| Formula | Case | Functional | ⟨d$_{NN}$⟩ [angstrom] | Geometric slab thickness excluding atomic radii [angstrom] | Minimum interatomic distance [angstrom] |
|---|---|---|---|---|---|
| (110) zinc-blende HgSe surface | 8.9 Å film | PBE | 2.626 | 7.094 | 2.625 |